Calculated properties

At the HSE06 on r2SCAN geometries level, a Zn atom (bonded to 4 O at 1.89 to 2.04 Å) (the lower in coupling of 2 such) in amorphous In-Zn oxide (In:Zn = 1:3) (defect-free, quenched sample 3) (remark: such values missed their lab check; a learned potential made the glass) shows a QCC C_Q for Zn-67 of -27.5 MHz.

According to r²SCAN, an O atom (bonded to 1 In and 3 Zn; 3.25 Å from the defect) at interstitial H (charge -1; as a hydroxyl; nearest metals Ga at 2.3 Å, In at 2.7 Å, In at 2.7 Å, Zn at 3.1 Å and In at 3.2 Å) in amorphous In-Ga-Zn-O (In:Ga:Zn = 3:1:2) (remark: not checked against measurements; a learned potential made the glass; metals trap two of the electrons, and in HSE06 such forms are almost never as stable as charge +1; includes a lasting rearrangement of the glass; without the cell's charged background, about 0.2 eV higher per unit of positive charge; with the core hole its sign may differ) has an initial-state O 1s core-level shift (CLS) from the mean O binding energy in the defect-free film of 0.03 eV and a defect-induced initial-state shift in the O 1s binding energy of the same atom of -0.33 eV.

At the one-shot HSE06 on r2SCAN+rVV10 orbitals and geometries level, an unsupported (111) nanosheet comprising 5 cationic layers of m-ZrO2 (P21/c) (H2O adsorbed on both faces, 1 per 49 Å² on each) (remark: not checked against measurements) shows a ΔE vs. bulk m-phase (P21/c) and free H2O at 0 K of 240.1 meV per cation.

At the r²SCAN level, the P21/c monoclinic phase of ZrO2 with Sn dopants occupying 6.25% of cation sites (no applied stress, one SQS realization with cell contents Zr30Sn2O64) (remark: not checked against measurements) shows a calculated bandgap energy (counting any defect levels) of 3.99 eV.